1. LaLuNSeF (space group #12): hybrid DFT (HSE06) (remark: doubtful: it includes the strain energy of another functional's geometry) mixing enthalpy with respect to C2/m La<sub>2</sub>NSeF and C2/m Lu<sub>2</sub>NSeF 55.43 meV atom⁻¹
2. La3LuN2Se2F2 (space group Cm): HSE12 (remark: doubtful: it includes the strain energy of another functional's geometry) mixing enthalpy with respect to C2/m La<sub>2</sub>NSeF and C2/m Lu<sub>2</sub>NSeF 46.49 meV atom⁻¹